Computed values

MVS gives UV$_{2}$O$_{6}$ (P$\bar{3}$1m, #162) (remark: doubtful) a density of states within about 0.4 eV of the Fermi energy of 0.495 states/eV per atom, a spin polarisation of the electronic states near the Fermi level of 97.99 % and a largest atomic spin magnetic moment of 1.348 μB. r²SCAN gives Nb$_{2}$Te (110) (C2/m, #12) (thickness t = 10.2 Å) an average distance from each atom to its closest neighbor of 2.724 Å, a film thickness measured between the outermost atomic centers of 10.05 Å and a minimum atomic pair distance r$_{min}$ of 2.574 Å. optB88-vdW gives a neutral hafnium self-interstitial (Hf$_{i}$) in Hf$_{5}$MoSi$_{4}$ (P4/m, #83) (30-atom simulation cell, with respect to the elemental phases) (remark: doubtful: it includes the strain energy of another functional's geometry) a ΔE$_{f}$ of 4.34 eV. HSE12s gives Sn$_{3}$Sb$_{2}$Se$_{6}$ (10$\bar{1}$1) (P$\bar{3}$1m, #162) (thickness t = 9.3 Å) (remark: doubtful: this k-mesh is coarse for a metal) a valence band maximum below the vacuum level of 4.28 eV.